crystal, space group, system, method, calculated bandgap energy [eV]
ordered VCoSi0.25Ge0.75, P-43m, at 8 GPa, GW (G₀W₀@PBEsol), 1.0